Computed values

Task: estimate the HSE06 result for half-Heusler TiCoAs.
Answer: calculated Eg^dir 2.70 eV